With r2SCAN meta-GGA, we obtain for CdTe an E_form of -0.57 eV per atom. Measurements on CdTe (F-43m) find a formation enthalpy of -102.6 kJ/mol (298 K).